| formula | case | functional | remark | result |
|---|---|---|---|---|
| amorphous SiO2 with 4.1 OH/nm² | phenylphosphonic acid adsorbed, 1.45 nm² cell | r2SCAN+rVV10 | one patch of a glass that a learned potential made; the slab has a lower form | shortest distance from the molecule's O to the surface's H 1.65 Å; shortest distance from the molecule's H to the surface's O 1.83 Å; net Bader charge of the adsorbed molecule 0.06 e |
| amorphous Si3N4 with 4.3 NH2 and 4.3 NH per nm² | tricarbonyl(1,3-cyclohexadiene)ruthenium adsorbed on a full inhibitor layer of butanal (bound by butanal → C4H8O*; 0.9 per nm²), 1.16 nm² cell | r2SCAN+rVV10 | one patch of a glass that a learned potential made; the slab has a lower form | shortest distance from the molecule's O to the surface's H 2.24 Å; height of the precursor's Ru above the undisturbed layer's top heavy atom -1.6 Å; net Bader charge of the adsorbed molecule -0.02 e |